Task: estimate the PBEsol result for Si: silicon with 3 O and 1 Si added, structure f0bc7c.
Answer: total energy change from the initial state -0.55 eV